Simulation summary

According to BEEF-vdW, CoFe2Se4 (space group C2/m) has a calculated E$_{gap}$ of 0.0 eV.

According to r2SCAN0, tetragonal Hf$_2$IrRhAs$_2$ (space group P$\bar{4}$m2, No. 115) has a calculated E$_{gap}$ of 1.6 eV.